Formula & Space group & Case & Theory & Surface energy γ [J m⁻²] \\
\hline
HfZr(10-10) slab & R-3m & film thickness 5.4 Å & DFT-PBEsol & 1.74 \\